Calculated properties

According to hybrid DFT (HSE06), RbMgCrF6 (space group P312) has a net magnetic moment of 0.33 μB per atom.

At the r2SCAN+rVV10 level, the (110) face of WFePt2 (space group P4/mmm) (3.8 Å film) shows a net magnetic moment of 0.91 μB per atom.

According to DFT (PBEsol), a (001) film of Tm (about 8 Å thick, with La for the outermost Tm) (remark: doubtful) has a net magnetic moment of 0.52 μB per atom.

According to DFT (LDA), VMnRuCo (space group F-43m) has a net magnetic moment of 1.18 μB per atom.

At the DFT (PBEsol) level, the (010) face of Ti5TaCo6 (space group Cmmm) (18.8 Å film) shows a net magnetic moment of 0.26 μB per atom.

At the hybrid DFT (HSE06) level, the (11-20) face of RbRuF6 (space group R-3m) (7.8 Å film) shows a net magnetic moment of 0.38 μB per atom.

At the HISS level, CoPdNi2 (space group P3m1) (remark: doubtful: the cells may be in different spin or electronic states, so their differences needn't come from the stated change) shows a net magnetic moment of 0.96 μB per atom.

At the DFT (PBEsol) level, the (11-20) surface of Np2NSb (space group R-3m) (5.0 Å film) shows a net magnetic moment of 2.10 μB per atom.

According to DFT (PBEsol), ZrFeCo4 (space group F-43m) has a net magnetic moment of 1.24 μB per atom.

At the r2SCAN+rVV10 level, the (10-10) face of CdCo2F6 (space group P-31m) (17.9 Å film) shows a net magnetic moment of 0.67 μB per atom.

According to BLYP, the (010) face of ZrVS4 (space group Pc) (18.1 Å film) has a net magnetic moment of 0.17 μB per atom.

According to HSE12, rock-salt CrN (space group Fm-3m) (remark: not the ground state) has a net magnetic moment of 1.49 μB per atom.

At the DFT (PBEsol) level, the (010) face of YbNiC2 (space group Amm2) (4.5 Å film) shows a net magnetic moment of 0.00 μB per atom.

According to DFT (PBEsol), the (11-20) face of TaTi2O6 (space group P-31m) (7.4 Å film) has a net magnetic moment of 0.11 μB per atom.

At the DFT (r2SCAN) level, MnPd4Ni4 (space group I4/mmm) shows a net magnetic moment of 0.92 μB per atom.

At the DFT (r2SCAN) level, the (010) face of monoclinic wolframite-type CuWO4 (11.0 Å film) (remark: not the ground state; doubtful: two programs disagree under PBEsol) shows a net magnetic moment of 0.17 μB per atom.

According to r2SCAN50, Cs2NiCl5 (space group I4mm) has a net magnetic moment of 0.12 μB per atom.

At the N12 level, GdNbO4 (space group I41/a) shows a net magnetic moment of 1.17 μB per atom.

According to hybrid DFT (HSE06), Co5Cu2 (space group C2/m) has a net magnetic moment of 1.41 μB per atom.

According to DFT (r2SCAN), the (010) face of Ni5Ge (space group Cmmm) (15.5 Å film) has a net magnetic moment of 0.30 μB per atom.

At the DFT (r2SCAN) level, Ru7Co (space group P-6m2) shows a net magnetic moment of 0.21 μB per atom.

According to DFT (PBEsol), a slab model of the (10-10) surface of Mn3Sn (about 9 Å thick, with Pt for the outermost Sn) (remark: doubtful) has a net magnetic moment of 0.96 μB per atom.

According to DFT (PBEsol), the (100) face of TbNi2B2C (space group I4/mmm) (7.0 Å film) has a net magnetic moment of 0.96 μB per atom.

According to DFT (r2SCAN), CoNiCu4 (space group Cm) has a net magnetic moment of 0.36 μB per atom.

According to DFT (r2SCAN), CoNi3Cu2 (space group Pmn21) has a net magnetic moment of 0.62 μB per atom.

According to HSE12, the (100) face of SmNi2Ge2 (space group I4/mmm) (4.1 Å film) has a net magnetic moment of 1.22 μB per atom.

At the DFT (r2SCAN) level, Ni2Pd2Cu (space group Cmcm) shows a net magnetic moment of 0.40 μB per atom.

According to MS0, a 2D slab of NpO2F2 (space group R-3m) (3 layers) has a net magnetic moment of 0.20 μB per atom.

According to HLE16, a 2D slab of MnPt2Se6 (space group C2/m) (2 layers) has a net magnetic moment of 0.33 μB per atom.

According to r2SCAN+rVV10, a 2D slab of Mg2CoBr6 (space group P-31m) (1 layer) has a net magnetic moment of 0.33 μB per atom.

At the DFT (PBEsol) level, Eu2GeAs2 (space group Cmc21) shows a net magnetic moment of 2.78 μB per atom.

According to r2SCAN+rVV10, CoRuPt2Ni3 (space group Imm2) has a net magnetic moment of 0.85 μB per atom.